First-principles data

crystal	space group	case	functional	strain normal to the (0001) plane [%]
CaPb$_2$	P6$_3$/mmc, no. 194	-3% biaxial strain in the (0001) plane	DFT (r2SCAN)	8.121
InGa$_3$Al$_2$N$_6$	P3m1, no. 156	-0.75% biaxial strain in the (0001) plane	DFT-PBEsol	0.402
AlInGa2S6	R3, no. 146	-1.2% biaxial strain in the (0001) plane	DFT-PBEsol	0.930
SnGe	P3m1, no. 156	-2.4% biaxial strain in the (0001) plane	DFT-PBEsol	1.559